DFT results

Task: estimate the r2SCAN result for Si: the Si(001) surface with 3 O and 2 Si added, structure ab8391.
Answer: energy from the start -3.28 eV